First-principles data

| Crystal | Symmetry | Theory | Remark | ΔHf [eV/atom] |
|---|---|---|---|---|
| Bi3S6SbY8 | P-6m2, no. 187 | revPBE | doubtful: it includes the strain energy of another functional's geometry | -1.41 |